Calculated properties

r2SCAN+D3(BJ) gives a neutral sulfur vacancy (site 7 of 8) in trigonal NbW2MoS8 (P3m1) (supercell of 36 atoms) a mean radial shift ⟨Δr⟩ of the defect's first neighbours (negative if inward) of 0.007 Å and a largest displacement of a host atom of 0.087 Å.
PBE predicts that neutral antisite lithium on the carbon sublattice in orthorhombic LiC (Immm) (supercell of 32 atoms) has a mean radial shift ⟨Δr⟩ of the defect's first neighbours (negative if inward) of -0.195 Å and a largest displacement of a host atom of 0.963 Å.